According to PBEsol on HSE06 geometries, the Hf-Ge pair (HfAl–GeAl) in alpha-alumina (charge -1, spin 1/2, about C3 symmetry, nucleus: O with 2 Al at 1.78 to 1.79 Å and 1 Hf at 2.00 Å, 2.66 Å from the atom with the most spin, mean of 3 alike) has a ¹⁷O A$_{iso}$ of -3.39 MHz, an axial component of the ¹⁷O hyperfine tensor, (A∥ − A$_{iso}$)/2 of -3.20 MHz, a ¹⁷O nuclear quadrupole coupling e²Qq/h of -3.33 MHz and a net unpaired spin inside the atomic Voronoi polyhedron of 0.026 electrons.

According to DD-PBE0 on HSE06 geometries, Lu on Hf's site next to Nb on Hf's site in monoclinic HfO2 (P21/c) (charge -1, spin 1/2, about C1 symmetry, nucleus: O with 1 Nb at 2.02 Å and 2 Hf at 2.07 to 2.12 Å, 2.02 Å from the atom with the most spin) has a ¹⁷O A$_{iso}$ of 3.57 MHz, an axial component of the ¹⁷O hyperfine tensor, (A∥ − A$_{iso}$)/2 of -3.70 MHz and a net unpaired spin inside the atomic Voronoi polyhedron of 0.031 electrons.